{"compound": "3C-SiC", "space_group": "F-43m", "system": "Cr on Si's site, 3C polytype, charge +1, spin 1/2, about D2d symmetry, nucleus: C with 4 Si at 1.88 to 1.90 Å, 4.74 Å from the atom with the most spin, mean of 4 alike", "method": "DD-PBE0 on HSE06 geometries", "isotropic ¹³C hyperfine coupling a [MHz]": -0.89, "axial ¹³C hyperfine coupling b (A∥ = a + 2b) [MHz]": -0.41, "net spin on the atom (in its Voronoi cell) [electrons]": -0.006}
{"compound": "cubic diamond (C)", "system": "substitutional sulfur complexed with substitutional germanium, charge -1, spin 1/2, about Cs symmetry, nucleus: C with 3 C at 1.50 Å and 1 S at 1.97 Å, with the most spin", "method": "DD-PBE0 on HSE06 geometries", "isotropic ¹³C hyperfine coupling a [MHz]": 192, "axial ¹³C hyperfine coupling b (A∥ = a + 2b) [MHz]": 36.3, "net spin on the atom (in its Voronoi cell) [electrons]": 0.312}